Simulation summary

| Crystal | Space group | expt. | Theory | Remark | Formation energy [eV/atom] |
|---|---|---|---|---|---|
| TiCu2Ga | F-43m | - | RPA@r2SCAN | - | -0.2 |
| Ni₂Cu₃ | #164 | - | DFT-PBEsol | - | 0.3 |
| LaAgSeTe | R-3m | - | optB88-vdW | doubtful: it includes the strain energy of another functional's geometry | -1.2 |
| Nb₂Mo₂CN₃ | #156 | - | DFT (LDA) | doubtful: it includes the strain energy of another functional's geometry | -1.0 |
| RbAuSeSO₈ | #1 | - | r2SCAN+D4 | doubtful: it includes the strain energy of another functional's geometry | -1.1 |
| NbO₂ | #205 | NbO2 (deformed rutile, I41/a): formation enthalpy -190.4 kcal/mol, or -2.752 eV/atom (298.15 K, third-law analysis of data at 1673-1823 K, H2 reduction equilibrium) | DFT (LDA) | doubtful: it includes the strain energy of another functional's geometry | -2.7 |
| Ba₂TiS₂Te₂ | #139 | - | DFT-PBEsol | - | -1.6 |
| ZnAlAsSe | #160 | - | SevenNet-0+D3(BJ) (machine-learned potential) | - | -0.5 |
| PtGaAl2 | Cmcm | - | SevenNet-l3i5 (machine-learned potential) | - | -0.6 |
| ZrTi5O2 | Imm2 | - | r2SCAN+D3(BJ)-ATM | doubtful: the cells may differ in a second way, such as a distortion that only some of them made, so their differences needn't come from the stated change | -1.6 |
| Pb₃MgSe₂Te₂ | #160 | - | MS-B86bl | doubtful: it includes the strain energy of another functional's geometry | -0.5 |
| K2AuCuTe2 | P-6m2 | - | DFT-HSE06 | doubtful: it includes the strain energy of another functional's geometry | -0.7 |
| B₂NAs | #122 | - | DFT-r2SCAN | - | -0.2 |
| CaY₂P | #166 | - | RPA@r2SCAN | - | -0.8 |
| Zr₂TaRu₆Sn₃ | #65 | - | r2SCAN+SOC | - | -0.4 |
| Sr2InO3F | P4/nmm | - | DFT-HSE06 | - | -2.6 |